Compound  Case  Theory  Force pulling the O back (at 4.45 fs) [eV/Å]  Force pulling the O back (at 9.15 fs) [eV/Å]  Force pulling the O back (at 13.42 fs) [eV/Å]  Force pulling the O back (at 19.33 fs) [eV/Å]  Force pulling the O back (at 26.44 fs) [eV/Å]  Force pulling the O back (at 33.15 fs) [eV/Å]
aminated monoclinic HfO2(001), with 3.8 bridging NH2 and 3.8 bridging OH per nm²  recoil ejection of O from the surface, kick along the outward normal to the O atom, which has 3 O-Hf bonds to the surface and lies 2.63 Å below the highest atom, 1.06 nm² cell at 0 K, one trajectory after a recoil of 12.42 eV  r²SCAN molecular dynamics  2.45  3.86  4.61  4.16  1.81  1.63